Calculated properties

Ru5Ge2Si3 (P2/m)
functional: GGA-PBEsol
mass density: 9.518 g/cm³
avg. NN distance r_NN: 2.523 Å
cell length a: 6.594 Å
b-axis length: 2.946 Å
unit cell dimension c: 6.599 Å
lattice angle β of the conventional cell: 90.19 °

Ir3CuAl4 (Pmmm, #47)
functional: r²SCAN
mass density: 11.63 g/cm³
avg. NN distance r_NN: 2.582 Å
cell length a: 2.949 Å
b-axis length: 4.251 Å
unit cell dimension c: 8.521 Å
mean bond length between the Ir site and its 8 nearest neighbours: 2.591 Å

C4H8N10S8 (P-1, #2)
functional: r2SCAN+D3(BJ)
mass density: 1.857 g/cm³
avg. NN distance r_NN: 1.319 Å
cell length a: 6.385 Å
b-axis length: 7.795 Å
unit cell dimension c: 9.190 Å
average distance from the S site to its first coordination shell: 1.673 Å

RuNiCoGa (F-43m, #216)
functional: r²SCAN
mass density: 9.806 g/cm³
avg. NN distance r_NN: 2.513 Å
cell length a: 5.802 Å
mean bond length between the Ni site and its 8 nearest neighbours: 2.513 Å

Ti3MoPb2 (Cmmm, #65)
functional: r²SCAN
mass density: 9.753 g/cm³
avg. NN distance r_NN: 2.814 Å
cell length a: 4.543 Å
b-axis length: 13.26 Å
unit cell dimension c: 3.698 Å
mean bond length between the Pb site and its 14 nearest neighbours: 3.113 Å

PPbF7 (P-1, #2)
functional: r2SCAN+rVV10
mass density: 5.669 g/cm³
avg. NN distance r_NN: 1.767 Å
cell length a: 4.550 Å
b-axis length: 7.054 Å
unit cell dimension c: 7.226 Å
mean bond length between the P site and its 6 nearest neighbours: 1.616 Å

CdMgS2 (I-42d)
functional: HSE
mass density: 3.472 g/cm³
avg. NN distance r_NN: 2.474 Å
cell length a: 5.766 Å
unit cell dimension c: 11.56 Å
mean bond length between the Cd site and its 4 nearest neighbours: 2.551 Å

ScIn2Se4 (Imma, #74)
functional: r²SCAN
mass density: 5.186 g/cm³
avg. NN distance r_NN: 2.696 Å
cell length a: 8.058 Å
b-axis length: 8.090 Å
unit cell dimension c: 11.60 Å
mean bond length between the Se site and its 4 nearest neighbours: 2.743 Å

GdSbO4 (I41/a, #88)
functional: GGA-PBEsol
mass density: 7.424 g/cm³
avg. NN distance r_NN: 1.982 Å
cell length a: 5.247 Å
unit cell dimension c: 11.15 Å
mean bond length between the Sb site and its 4 nearest neighbours: 1.909 Å

Nb5MnRh4 (P4/mmm)
functional: r²SCAN
mass density: 10.04 g/cm³
avg. NN distance r_NN: 2.727 Å
cell length a: 2.900 Å
unit cell dimension c: 18.32 Å
mean bond length between the Nb site and its 14 nearest neighbours: 2.924 Å

Ba3CaGe2O9 (P-3m1, #164)
functional: r²SCAN
mass density: 6.009 g/cm³
avg. NN distance r_NN: 2.112 Å
cell length a: 5.759 Å
unit cell dimension c: 7.132 Å
mean bond length between the Ge site and its 6 nearest neighbours: 1.934 Å

SrLaRu2Pb2 (P4mm, #99)
functional: r²SCAN
mass density: 8.780 g/cm³
avg. NN distance r_NN: 2.894 Å
cell length a: 4.693 Å
unit cell dimension c: 7.239 Å
mean bond length between the Pb site and its 4 nearest neighbours: 2.780 Å